DFT results

According to harmonic transition-state theory on optB88-vdW//rev-vdW-DF2, the elementary step O3* → O2* + O* on O-covered Ru(0001) with 9.8 preadsorbed O atoms per nm² (1.02 nm² cell) (remark: the same calculation in rev-vdW-DF2 missed its lab check on clean surfaces' barriers; an adsorbed state may be short-lived; it may split as it lands; no saddle was found on the path) has a log10 of the forward rate constant in s⁻¹ (200 °C) of 13.0, a log10 of the forward rate constant in s⁻¹ (300 °C) of 13.1 and a log10 of the forward rate constant in s⁻¹ (400 °C) of 13.1.
At the harmonic transition-state theory on rev-vdW-DF2 level, RhH(PF3)4* → RhH(PF3)3* + PF3* on Rh(111) precovered with 5.1 P atoms/nm² (1.57 nm² cell) (remark: this method missed its lab check on clean surfaces' barriers) shows a log10 of the forward rate constant in s⁻¹ (200 °C) of 3.7, a log10 of the forward rate constant in s⁻¹ (300 °C) of 5.4, a log10 of the forward rate constant in s⁻¹ (400 °C) of 6.6 and a log10 of the reaction probability per collision from the gas (300 °C) of -8.2.
At the harmonic transition-state theory on RPBE//rev-vdW-DF2 level, CH3CH2OH* + F* -> CH3CH2O* + HF* on Ir (111) (remark: a lower minimum lies just before the saddle) shows a log10 of the forward rate constant in s⁻¹ (200 °C, per site at unit coverages) of 13.0, a log10 of the forward rate constant in s⁻¹ (300 °C, per site at unit coverages) of 13.1 and a log10 of the forward rate constant in s⁻¹ (400 °C, per site at unit coverages) of 13.1.
According to harmonic transition-state theory on optB88-vdW//rev-vdW-DF2, the reaction Ti(CH3CH(CH3)O)4* + H* → Ti(CH3CH(CH3)O)3* + CH3CH(CH3)OH* on Si-terminated C54-TiSi2(111) (remark: the same calculation in rev-vdW-DF2 missed its lab check on barriers; the saddle is only one stage's, and another may be higher; DFT didn't follow the whole path) has a log10 of the forward rate constant in s⁻¹ (200 °C, per site at unit coverages) of -4.4, a log10 of the forward rate constant in s⁻¹ (300 °C, per site at unit coverages) of -1.3, a log10 of the forward rate constant in s⁻¹ (400 °C, per site at unit coverages) of 1.0 and a log10 of the backward rate constant in s⁻¹ (300 °C, per site at unit coverages) of 4.1.
According to harmonic transition-state theory on optB88-vdW//rev-vdW-DF2, the reaction Mo(CH2CHCH2)Cp(CO)2* → Mo(CH2CHCH)Cp(CO)2* + H* on Mo(110) precovered with 1.1 (Cp) per nm² (1.75 nm² cell) (remark: the same calculation in rev-vdW-DF2 missed its lab check on clean surfaces' barriers; it may split as it lands; may be too fast, as any rise to the separated fragments isn't counted) has a log10 of the forward rate constant in s⁻¹ (200 °C) of 7.7, a log10 of the forward rate constant in s⁻¹ (300 °C) of 8.7 and a log10 of the forward rate constant in s⁻¹ (400 °C) of 9.4.
At the harmonic transition-state theory on optB88-vdW//rev-vdW-DF2 level, decomposition of adsorbed Co(CH2CHCH2)(CO) to adsorbed Co(CO) and adsorbed CH2CHCH2 on the Co(0001) surface (remark: the same calculation in rev-vdW-DF2 missed its lab check on barriers; DFT didn't follow the whole path) shows a log10 of the forward rate constant in s⁻¹ (200 °C) of 6.8, a log10 of the forward rate constant in s⁻¹ (300 °C) of 7.7, a log10 of the forward rate constant in s⁻¹ (400 °C) of 8.4 and a log10 of the backward rate constant in s⁻¹ (300 °C, per site at unit coverages) of 8.8.
At the harmonic transition-state theory on RPBE//rev-vdW-DF2 level, CCCH2CH(O)O* dissociation to CCCH2CHO* + O* at the (110) surface of tungsten shows a log10 of the forward rate constant in s⁻¹ (200 °C) of 8.4, a log10 of the forward rate constant in s⁻¹ (300 °C) of 9.3, a log10 of the forward rate constant in s⁻¹ (400 °C) of 10.0 and a log10 of the backward rate constant in s⁻¹ (300 °C, per site at unit coverages) of 2.0.
At the harmonic transition-state theory on r2SCAN+rVV10//rev-vdW-DF2 level, the reaction cod* + O* → cyclo[CH2CH2CHCHCH2CHCHCH]* + OH* on Cu(111) (cod: 1,5-cyclooctadiene) (remark: the same calculation in rev-vdW-DF2 missed its lab check on barriers) shows a log10 of the forward rate constant in s⁻¹ (200 °C, per site at unit coverages) of 7.6, a log10 of the forward rate constant in s⁻¹ (300 °C, per site at unit coverages) of 8.4, a log10 of the forward rate constant in s⁻¹ (400 °C, per site at unit coverages) of 8.9 and a log10 of the backward rate constant in s⁻¹ (300 °C, per site at unit coverages) of 5.8.
At the harmonic transition-state theory on optB88-vdW//rev-vdW-DF2 level, cyclo[CH2CH2CHCHCH2CHCHCH]* → cyclo[CH2CHCHCHCH2CHCHCH]* + H* on Si-terminated PtSi(011) (b < a < c) (remark: the same calculation in rev-vdW-DF2 missed its lab check on barriers; the surface itself rearranges) shows a log10 of the forward rate constant in s⁻¹ (200 °C) of 6.2, a log10 of the forward rate constant in s⁻¹ (300 °C) of 7.6 and a log10 of the forward rate constant in s⁻¹ (400 °C) of 8.6.
At the harmonic transition-state theory on rev-vdW-DF2 level, the SiI3CH2CHCH2* → SiI2CH2CHCH2* + I* step on the Si-terminated IrSi(011) slab (axes b < a < c) (remark: this method missed its lab check on barriers) shows a log10 of the forward rate constant in s⁻¹ (200 °C) of 6.8, a log10 of the forward rate constant in s⁻¹ (300 °C) of 7.9, a log10 of the forward rate constant in s⁻¹ (400 °C) of 8.7, a log10 of the backward rate constant in s⁻¹ (300 °C, per site at unit coverages) of -8.3 and a log10 of the reaction probability per collision from the gas (300 °C) of 0.0.